Calculated properties

formula	symmetry	case	functional	remark	result
CsKBi3	Fmmm	-	optB86b-vdW	-	density of states N(E) averaged over approximately EF ± 0.2 eV 0.285 states/eV per atom
Mg4CrSTe4	I-4	-	rVV10+SOC	-	density of states N(E) averaged over approximately EF ± 0.2 eV 0.260 states/eV per atom; highest spin moment of any atom 3.648 μB; magnitude of the largest atomic orbital magnetic moment 0.016 μB
Sc4CP2	I4/mmm	-	r2SCAN	-	density of states N(E) averaged over approximately EF ± 0.2 eV 0.803 states/eV per atom; polycrystalline shear modulus in the Voigt-Reuss-Hill approximation 60.58 GPa; Young's modulus (Voigt–Reuss–Hill average) 152.3 GPa; elastic stiffness c11 224.8 GPa; elastic stiffness c12 15.78 GPa; elastic stiffness c13 57.44 GPa
Mg4Pt2GaSn	P-6m2	+1% uniaxial strain along [1-100]	HSE06	-	density of states N(E) averaged over approximately EF ± 0.2 eV 0.145 states/eV per atom
Ti4CdC2As	P-6m2	in the Hf4CdC2As lattice	r2SCAN	-	density of states N(E) averaged over approximately EF ± 0.2 eV 0.709 states/eV per atom
Ni3In	P63/mmc	-	r2SCAN+rVV10	-	density of states N(E) averaged over approximately EF ± 0.2 eV 0.845 states/eV per atom; spin polarisation near the Fermi level -60.08 %; highest spin moment of any atom 0.325 μB
Mn4AgC2As	P-6m2	-	r2SCAN+rVV10	doubtful	density of states N(E) averaged over approximately EF ± 0.2 eV 0.366 states/eV per atom
Zr3Ti3Ta2N2	Fmmm	-	r2SCAN	-	density of states N(E) averaged over approximately EF ± 0.2 eV 0.659 states/eV per atom